PET-OMat-S (machine-learned potential) predicts that Pt5RuGe2Si [Pm] (biaxially strained by +2% in the (100) plane, cell otherwise fixed) has an E_strained − E_unstrained of 13.38 meV per atom and a mean in-plane stress (negative in compression) of 6.514 GPa.
PBE predicts that MgZn4S5 [R3m] (+1.5% biaxial strain in the (0001) plane, other dimensions held) has an E_strained − E_unstrained of 4.011 meV per atom and a mean in-plane stress (negative in compression) of 2.209 GPa.